Simulation summary

According to r2SCAN+rVV10, a surface O atom (bonded to Ga, and to Mo of the adsorbate; 0.3 Å above the adsorbate-free surface's top heavy atom) beside reacted MoO2Cl2 (split into ClMoO2 (on Ga and O) and Cl (on Zn)) on bare amorphous InGaZnO4 (coverage 0.86 per nm²) (remark: one small patch, and a learned potential made the glass; other products may be lower) has an O-Ga bond distance of 1.90 angstrom and an interatomic distance of the O-Mo bond (substrate to adsorbate) of 1.78 angstrom.